monoclinic BeZnMg2Te4 (Pc, no. 7), carriers: holes by HSE06 => hole mass in HSE06, in the lightest direction 0.55 mₑ, hole mass in HSE06, in the heaviest direction 1.05 mₑ, assured density-of-states mass of the holes in HSE06 0.65 mₑ, complexity factor of the holes in HSE06 0.9, assured complexity factor of the holes in HSE06 0.9, least vertical distance from the holes' band to the next, near its edge, in HSE06 0.03 eV